When the gas-phase reaction Zn(nPr)2 → ZnH(nPr) + propene is calculated with r2SCAN-D4//PBE0-D3(BJ) (remark: not checked against measurements), the activation enthalpy at 298 K (one step) is 159.9 kJ/mol.

We ran RPBE//rev-vdW-DF2 on adsorbed Co(PF2)(PF3)2 on Al/Co-terminated CoAl(110) (remark: the same calculation in rev-vdW-DF2 missed its lab check; the program warned about an electronic state) and found that its formation energy (against Co(s), HF(g), PH3(g) and H2(g)) is -4.81 eV.

When a surface Cu atom (bonded to 9 Cu, and to Ta of the adsorbate; 0.1 Å below the adsorbate-free surface's top heavy atom) beside intact adsorbed TaCl5 on bare Cu(111) (coverage 1.14 per nm²) is calculated with r2SCAN ΔSCF on r2SCAN+rVV10 geometries (remark: its lab check passed, but had no case like this), the core-level Cu 2p3/2 binding energy (from the Fermi level, calibrated to one measured line) is 933.19 eV, the core-level Cu 2p3/2 binding-energy shift (relative to the substrate's own line) is 0.39 eV, the initial-state part of the Cu 2p3/2 shift (relative to the substrate's own line) is 0.58 eV and the final-state (screening) part of the Cu 2p3/2 shift (relative to the substrate's own line) is -0.19 eV.

We ran PBEsol ΔSCF on r2SCAN+rVV10 geometries on an O atom (bonded to C, and to Hf of the surface) of intact adsorbed acetic acid on hydroxylated monoclinic HfO2(-111), with 2.3 terminal OH and 2.3 bridging OH per nm² (coverage 0.76 per nm²) (remark: its lab check passed, but had no case like this; at best metastable, as a reacted form is lower) and found that its core-level O 1s binding energy (from the vacuum level of the adsorbate-free surface, calibrated to one measured line) is 537.46 eV and its core-level O 1s binding-energy shift (relative to the substrate's own line) is 2.11 eV.

When an isolated pair of neutral He and Cd atoms (lowest electronic state found, relative to the separate atoms) is calculated with scalar-relativistic CCSD(T) (remark: not checked against measurements), the interaction energy (0.7 Å apart) is 78.76 eV, the interaction energy (0.8 Å apart) is 50.78 eV, the interaction energy (0.9 Å apart) is 33.27 eV, the interaction energy (1 Å apart) is 21.99 eV, the interaction energy (1.1 Å apart) is 14.71 eV and the interaction energy (1.2 Å apart) is 10.01 eV.

When the gas-phase ion-pair formation e⁻ + MeNH2 → NHMe⁺ (rearranged) + H⁻ + e⁻ (parent molecule: methylamine) is calculated with PBE0-D3(BJ)//ωB97X-D3(BJ) (remark: not checked against measurements), the thermochemical threshold energy at 0 K is 9.56 eV.

We ran PBEsol on the antipolar Pbca phase of ZrO2 with Dy substituted on 18.8% of the cation sites and 4.69% of the O sites vacant for charge compensation (stress-free, Zr26Dy6O61 SQS supercell, one configuration) (remark: not checked against measurements; the antipolar phase is strongly distorted; a more distorted form of the stress-free antipolar phase is lower; 4f levels left out) and found that its calculated band gap (counting any defect levels) is 3.46 eV.

When oxygen vacancy near the a-HfO2/a-In2O3 interface (site in the amorphous In2O3 film, 0.3 Å off interface 2, bonds to 2 hafnium and 2 indium) is calculated with TASK (remark: one site in one model; one charge is only metastable; the defect moves or rebonds away from this site; not converged with the cell's size; a lower structure may be missing; the same calculation in HSE06 missed its lab check), the transition level above valence band of amorphous In2O3 (+2/0) is 3.16 eV.

We ran r2SCAN+rVV10 on CF on bare CoSi2(111) terminated by a Si-Co-Si trilayer (coverage 0.91 per nm², reacted: split into C (on Si) and F (on Si), 1 C-F bond opened) (remark: not checked against measurements; other products may be lower) and found that its reactive adsorption energy from the gas (negative if exothermic) is -6.01 eV.

We ran r2SCAN+rVV10 on the reaction N-H* + MoO2Cl2 → N-MoO2Cl* + HCl at a full inhibitor layer of butyltrihydroxysilane (bound by Si(nBu)(OH)3 + NH2* → SiC4H11O3* + NH3; 3.4 per nm²), less one molecule per cell, on amorphous Si3N4 with 4.3 NH2 and 4.3 NH per nm² (1.16 nm² cell) (remark: an unconfirmed saddle; one patch of a glass that a learned potential made; the reference layer relaxed to a lower form; the slab has a lower form) and found that its reacting Mo-N distance at the transition state is 2.12 Å, its reacting N-H distance at the transition state (shorter of two) is 1.21 Å, its reacting N-H distance at the transition state (longer of two) is 1.38 Å, its reacting Mo-Cl distance at the transition state is 2.51 Å and its reacting H-Cl distance at the transition state is 2.99 Å.

When Ni(iPr-amd) adsorbed on Si-terminated NiSi2(111) (iPr-amd: N,N'-diisopropylacetamidinate) is calculated with rev-vdW-DF2, the net Bader charge on the adsorbate is -0.77 e, the work function change on adsorption (one adsorbate per 1.54 nm²) is -0.97 eV and the highest harmonic wavenumber of the adsorbate is 3156 cm-1.

We ran transition-state theory on rev-vdW-DF2//r2SCAN+rVV10 (no better than guessing on published processes) on the initial uptake of bis(ethylbenzene)molybdenum after the inhibitor acetylacetone (enol) (100 Pa; a layer with a one-molecule gap in each cell wherever it stays) on clean Mo(110) vs. a-Si3N4, σ(NH2) = 4.3 nm⁻², σ(NH) = 4.3 nm⁻² (precursor pressure of 10 Pa) (remark: this method missed its lab check on sticking probabilities; first steps on ideal surfaces, not a film's selectivity; one patch of a glass that a learned potential made; the slab has a lower form; this approach missed its lab check on selectivity; uptake on Mo(110) may be too high; uptake on Si3N4 is rough) and found that its log10 of the uptake rate on Mo(110) over that on Si3N4 (150 °C) is 14.2, its log10 of the uptake rate on Mo(110) over that on Si3N4 (250 °C) is 11.7 and its log10 of the uptake rate on Mo(110) over that on Si3N4 (350 °C) is 9.9.

When GeH4 adsorbed on clean Ge(100)-(2×2), primitive cell, buckled dimers (molecular adsorbate, areal density 0.78 nm⁻²) is calculated with ωB97M-V//r2SCAN+rVV10 (remark: the same calculation in r2SCAN+rVV10 missed its lab check; at best metastable, as a reacted form is lower in r2SCAN+rVV10), the adsorption energy (negative if bound) is -0.46 eV.

We ran LAK on r2SCAN geometries on a Ga atom (bonded to 5 O; 2.60 Å from the defect) at an O vacancy holding two H (charge +2; as one H on metal and a hydroxyl; the missing O was bonded to 3 In and 1 Zn; nearest metals Zn at 1.7 Å, In at 2.2 Å, In at 2.3 Å, In at 2.5 Å and Zn at 3.0 Å) in amorphous InGaZnO4 (remark: such values missed their lab check; a learned potential made the glass) and found that its quadrupole coupling C_Q of ⁷¹Ga is 12.7 MHz.

We ran HSE06 on r2SCAN+rVV10 geometries on antipolar orthorhombic (Pbca) ZrO2 with Ge on 9.38% of the cation sites (stress-free, one quasi-random Zr29Ge3O64 cell) (remark: not checked against measurements) and found that its calculated band gap (counting any defect levels) is 4.92 eV.

We ran ωB97M-V without VV10//ωB97X-D3(BJ) on gaseous ReI4 (name: rhenium tetraiodide) (remark: not checked against measurements) and found that its mean static electronic polarizability is 28.8 Å³.

When the gas-phase reaction GeBr3 → GeBr2 + Br is calculated with r2SCAN-D4//PBE0-D3(BJ), the bond dissociation enthalpy at 298 K is 163.3 kJ/mol.

When indium-doped wurtzite GaN (8.33% of cation sites) ((0001) film, biaxial strain ε = -3%, one quasi-random cation arrangement in a Ga44In4N48 cell) is calculated with r2SCAN+rVV10 (remark: the same calculation in HSE06 missed its lab check), the calculated band gap (counting any defect levels) is 2.10 eV.

We ran r2SCAN+rVV10 with HSE06 band edges on interstitial H (H_i) in InSb-I (remark: this method missed its lab check) and found that its highest stable charge is 1 e and its lowest stable charge is 0.00 e.

When an O atom (neighbours Ga at 1.82 Å (which has 5 O), Zn at 1.91 Å (4 O), Zn at 2.07 Å (5 O)) in a-In–Ga–Zn–O with cation ratio In:Ga:Zn = 1:3:2 (no defects, quench #4, broadening = 1 eV, energy calibrated to expt. ZnO peak) is calculated with LAK with a full core hole on r2SCAN geometries (remark: not checked against measurements; a learned potential made the glass), the peak cross-section of the O K-edge absorption (1st of 4 peaks) is 1.05 Mb, the peak cross-section of the O K-edge absorption (2nd of 4 peaks) is 0.85 Mb, the peak cross-section of the O K-edge absorption (3rd of 4 peaks) is 0.79 Mb and the peak cross-section of the O K-edge absorption (4th of 4 peaks) is 0.38 Mb.

When the mean line of the regular O atoms inside the amorphous SiO2 in a stack of a-SiO2/a-InGaZnO4 stack is calculated with PBEsol on HSE06 geometries (remark: one small model of the interface), the standard deviation over atoms of the initial-state O 1s shift is 0.22 eV.

We ran DD-PBE0 on oxygen interstitial (O_i) in amorphous Ga-Zn oxide with Ga:Zn = 1:2 (peroxide site, distances for charge 0: r(Zn–O_a) = 1.92, 2.08 Å, r(Ga–O_b) = 1.88 Å, r(Zn–O_b) = 2.03 Å) (remark: a learned potential made the glass; not checked against measurements, and a related check on crystals missed; a single hole may be bound too weakly; one site in one model; includes a lasting rearrangement of the glass) and found that its transition level below conduction band (-1/-2) is 2.02 eV and its transition level above valence band (-1/-2) is 1.75 eV.

We ran B2GP-PLYP-D3(BJ)//ωB97X-D3(BJ) on the gas-phase electron-impact dissociative ionization e + ZrOBr → ZrO⁺ + Br + 2e (remark: not checked against measurements) and found that its thermochemical threshold energy at 0 K is 11.00 eV.

When H2 adsorbed on Ru(0001) precovered with 2.0 tmm per nm² (1.02 nm² cell, tmm: trimethylenemethane) is calculated with rev-vdW-DF2, the net Bader charge on the adsorbate is -0.10 e, the work function change on adsorption is -0.11 eV and the highest harmonic wavenumber of the adsorbate is 2049 cm-1.

We ran r2SCAN ΔSCF on r2SCAN+rVV10 geometries on a surface Si atom (bonded to O and 2 C, and to F of the adsorbate; 1.4 Å below the adsorbate-free surface's top heavy atom) beside reacted SiF4 (split into CH3F3Si (with CH3 from the slab, with no bond to the surface) and F (on Si)) on SiO2(101) (α-cristobalite, OSiMe3: 2.4 nm⁻², OH: 2.4 nm⁻²) (0.61 nm⁻² coverage) (remark: its lab check passed, but had no case like this; one of several forms of this termination; other products may be lower) and found that its core-level Si 2p3/2 binding energy (from the vacuum level of the adsorbate-free surface, calibrated to one measured line) is 107.33 eV, its core-level Si 2p3/2 binding-energy shift (relative to the substrate's own line) is -0.51 eV, its initial-state part of the Si 2p3/2 shift (relative to the substrate's own line) is -0.50 eV and its final-state (screening) part of the Si 2p3/2 shift (relative to the substrate's own line) is -0.01 eV.

We ran PBEsol + defect scattering theory on Cl substituting for Mo in an off-center position in Mo5Si3 [I4/mcm] (Wyckoff position 4b (Mo)) (remark: not checked against measurements) and found that its residual resistivity in the dilute limit (averaged over directions) is 55.4 μΩ cm per at.%.

When a Ga atom (bonded to 4 O; 3.80 Å from the defect) at an O vacancy holding one H (charge +1; as H on metal; the missing O was bonded to 2 In and 1 Ga; nearest metals In at 2.0 Å, In at 2.4 Å, Ga at 2.4 Å, Ga at 3.2 Å and Zn at 3.5 Å) in a-In–Ga–Zn–O with cation ratio In:Ga:Zn = 3:1:2 is calculated with LAK on r2SCAN geometries (remark: such values missed their lab check; a learned potential made the glass), the quadrupole coupling C_Q of ⁷¹Ga is 22.6 MHz.

When Ag on Ti's site in rutile TiO2 [P42/mnm] (net spin 1 μB at charge 0 and 0 μB at charge -1, in a metastable form at charge 0) is calculated with HSE06 (remark: the spin is unsure; depends on the cell's size; such values missed their lab check), the emission width at 0 K (electron capture at charge 0) is 0.54 eV.

When CH3C(CH)NCHCHNC(CH)CH3* → CH3C(CH)NCHCHN* + CH3CCH* on Al/Ni-terminated NiAl(110) is calculated with rev-vdW-DF2 (remark: this method missed its lab check), the activation barrier from the adsorbed reactant is 1.33 eV.

When an isolated pair of neutral Tc and Lu atoms (lowest electronic state found, head-on collision, by centre-of-mass energy) is calculated with scalar-relativistic CCSD(T) (remark: not checked against measurements), the distance of closest approach (at 10 eV) is 1.551 Å, the distance of closest approach (at 30 eV) is 1.369 Å, the distance of closest approach (at 100 eV) is 1.139 Å, the distance of closest approach (at 300 eV) is 0.926 Å, the distance of closest approach (at 1000 eV) is 0.701 Å and the distance of closest approach (at 3000 eV) is 0.520 Å.

We ran PBEsol on perovskite-phase BaZrO3 with Ca occupying 6 of the Ba sites in 8 formula units (one stress-free SQS supercell, P42mc symmetry, apc ≤ bpc ≤ cpc) (remark: not checked against measurements) and found that its lattice constant a is 4.043 Å, its lattice constant b is 4.050 Å, its lattice constant c is 4.050 Å and its volume per formula unit is 66.31 Å³.

When the gas-phase ion-pair formation e⁻ + RhCp(chd) → Rh(chd)⁺ + Cp⁻ + e⁻ (chd: 1,3-cyclohexadiene) is calculated with r2SCAN-D4//ωB97X-D3(BJ) (remark: not checked against measurements), the thermochemical threshold energy at 0 K is 8.56 eV.